First-principles data

compound & symmetry & method & density [g/cm3] & ΔE vs. competing phases [meV/atom] & cohesive energy E$_{c}$ [eV atom⁻¹] & total density of states (TDOS) at E$_{F}$ [per eV per atom] \\
\hline
Y$_{3}$PuGe$_{3}$ & R3c & r²SCAN & 6.92 & 27 & 4.80 & 0.11 \\